We ran SG4 on Ag2Al (P-62m, hexagonal) and found that its D(E) averaged from about 0.4 eV below to about 0.4 eV above EF is 0.266 states/eV per atom.
We ran r²SCAN-L on Pd6S (P-31c, trigonal) and found that its D(E) averaged from about 0.4 eV below to about 0.4 eV above EF is 0.644 states/eV per atom.
We ran PBEsol on a neutral Cu vacancy (site 1 of 3) in PtCu6 (R-3m) (28-atom cell) and found that its D(E) averaged from about 0.4 eV below to about 0.4 eV above EF is 0.326 states/eV per atom.
When Nb4B2SnGe (P-6m2, hexagonal) is calculated with MS0, the D(E) averaged from about 0.4 eV below to about 0.4 eV above EF is 0.448 states/eV per atom.
We ran vdW-DF3-opt2 on Cd substituting for Hg in Cu2HgGeSe2Te2 (C2) (1 in 4) and found that its D(E) averaged from about 0.4 eV below to about 0.4 eV above EF is 0.160 states/eV per atom.
When AsS (C2/m, monoclinic) is calculated with rVV10, the D(E) averaged from about 0.4 eV below to about 0.4 eV above EF is 0.126 states/eV per atom.
When I_Se (site 6 of 8) in TiVSn2Se8 (P1, triclinic) (1/16 substitution) is calculated with HSE06+D3(BJ), the D(E) averaged from about 0.4 eV below to about 0.4 eV above EF is 0.209 states/eV per atom, the spin polarisation of the electronic states near the Fermi level is 12.60 %, the total magnetic moment per cell is 2.778 Bohr magnetons and the largest on-site spin moment is 1.681 Bohr magnetons.
We ran HSE06 on HfMoNi6 (P-6m2) and found that its D(E) averaged from about 0.4 eV below to about 0.4 eV above EF is 0.365 states/eV per atom.
When a neutral S-on-Se antisite in W3VS6Se2 (Imm2) (24-atom cell) is calculated with r²SCAN+D3(BJ), the D(E) averaged from about 0.4 eV below to about 0.4 eV above EF is 0.284 states/eV per atom.
We ran HISS on V9Mo2 (C2/m, monoclinic) (remark: doubtful: it relaxed to a cell whose proportions differ from the given one's by over 8%) and found that its D(E) averaged from about 0.4 eV below to about 0.4 eV above EF is 0.840 states/eV per atom.
We ran HSE06 on Pd9CuBi2 (P4/mmm, tetragonal) and found that its D(E) averaged from about 0.4 eV below to about 0.4 eV above EF is 0.435 states/eV per atom.
When P_S (next to 1 Nb and 2 Ta) in TaNb2WS8 (Pmm2, orthorhombic) (1/16 substitution) is calculated with r²SCAN+SOC, the D(E) averaged from about 0.4 eV below to about 0.4 eV above EF is 0.495 states/eV per atom.